At the HSE06 ΔSCF on r²SCAN+rVV10 geometries level, a surface Zn atom (bonded to 3 O, and to F of the adsorbate; 1.5 Å below the adsorbate-free surface's top heavy atom) beside intact adsorbed MoF6 on bare amorphous InGaZnO4 (coverage 0.86 per nm²) (remark: its lab check passed, but had no case like this; one small patch, and a learned potential made the glass; partly dissociated, with a bond stretched by over 18%; a bond of the surface opens) shows a binding energy offset of the zinc 2p3/2 photoemission peak from the substrate's own peak of 0.45 eV. At the PBEsol ΔSCF on r²SCAN+rVV10 geometries level, a surface Zn atom (bonded to 4 O, and to O of the adsorbate; 1.1 Å below the adsorbate-free surface's top heavy atom) beside intact adsorbed MoO2Cl2 on hydroxylated (0001) surface of wurtzite ZnO with 5.6 bridging OH groups per nm² (at a coverage of 0.92/nm²) (remark: its lab check passed, but had no case like this; the slab has an unscreened polarization field; partly dissociated, with a bond stretched by over 18%; the slab's own field lowers the top's lines by roughly 0.2 eV against the substrate's; a bond of the surface opens) shows a binding energy offset of the zinc 2p3/2 photoemission peak from the substrate's own peak of 0.04 eV. At the RPBE ΔSCF on r²SCAN+rVV10 geometries level, a Zn atom (in C2H5Zn; bonded to C, and to 3 Rh of the surface) of reacted ZnEt2 (split into C2H5Zn (on Rh) and C2H5 (on Rh)) on bare Rh(111) (coverage 1.01 per nm²) (remark: not checked against measurements; other products may be lower) shows a core-level Zn 2p3/2 binding-energy shift (relative to Zn bonded to 2 C in gaseous ZnEt2, after adding the adsorbate-free surface's work function) of -2.53 eV. At the PBEsol ΔSCF on r²SCAN+rVV10 geometries level, a Zn atom (in C2H5Zn; bonded to C, and to 2 Si and 2 Ni of the surface) of reacted ZnEt2 (split into C2H5Zn (on Ni and Si) and C2H5 (on Si)) on clean NiSi(010) (Pnma setting, b the shortest axis) (at a coverage of 0.44/nm²) (remark: not checked against measurements; the thin slab distorts; the surface is metastable, as it has a lower form; other products may be lower) shows a core-level Zn 2p3/2 binding-energy shift (relative to Zn bonded to 2 C in gaseous ZnEt2, after adding the adsorbate-free surface's work function) of -2.37 eV.